First-principles data

formula & case & theory & remark & work function of the uncoated surface [eV] \\
\hline
clean Al(111) & ordered monolayer of the alkyne C20H38 (R-C≡CH → RCC* + ½ H2, R = octadecyl), 4.84 molecules per nm², 1 per cell & r²SCAN+rVV10 on rev-vdW-DF2 geometries & not checked against measurements & 4.21 \\
clean Ir(111) & ordered monolayer of the thiol C7H8S (R-SH → RS* + ½ H2, R = benzyl), 4.49 molecules per nm², 2 per cell & r²SCAN+rVV10 on rev-vdW-DF2 geometries & not checked against measurements & 5.64 \\
bare (110)-oriented RuO2 surface & ordered monolayer of the thiol C12H26S (R-SH → RS* + H*, R = dodecyl, H* on a surface anion), 2.55 molecules per nm², 1 per cell & rev-vdW-DF2 & not checked against measurements; r2SCAN+rVV10's magnetism here may be an artefact & 5.69 \\
bare Ta(110) & ordered monolayer of the amine C6H7N (R-NH2 → RNH2*, R = phenyl), 4.35 molecules per nm², 2 per cell & r²SCAN+rVV10 on rev-vdW-DF2 geometries & not checked against measurements & 5.01 \\
bare Au(111) & ordered monolayer of the carboxylic acid C7H6O2 (R-COOH → RCOO* + ½ H2, R = phenyl), 3.92 molecules per nm², 2 per cell & optB88-vdW on rev-vdW-DF2 geometries & not checked against measurements; noisy by about 0.05 eV; without the herringbone reconstruction & 5.51 \\
Ta-terminated (0001) face of θ-TaN & ordered monolayer of the carboxylic acid C19H38O2 (R-COOH → RCOO* + ½ H2, R = octadecyl), 5.38 molecules per nm², 2 per cell & r²SCAN+rVV10 on rev-vdW-DF2 geometries & not checked against measurements & 5.24 \\